First-principles data

crystal	symmetry	functional	result	expt.
ordered Zr0.5Ti0.5N	R-3m, #166	r²SCAN	average volume per atom 11 Å^3/atom	-
Na2BaMgV2O8	P-3	r²SCAN	average volume per atom 13 Å^3/atom	-
CaRh2As2	I4/mmm, #139	GGA-PBEsol	density ρ 7.50 g/cm³; DOS(EF) 0.67 per eV per atom	-
Ni2Zn3	P4/m, #83	r²SCAN	E_form -0.2 eV per atom	-
Rb3BaSbTe	P-6m2, #187	r2SCAN+rVV10	calculated VBM–CBM gap 1.4 eV	-
PdMo2O7	C2, #5	HSE	E_form -1.6 eV per atom	-
NaH	P63/mmc, #194	r²SCAN	E_form -0.2 eV per atom	NaH (NaCl type, Fm-3m): formation enthalpy -56.6 kJ/mol (298 K)
PbIBr	P-6m2, #187	rev-vdW-DF2	E_form -0.6 eV per atom	-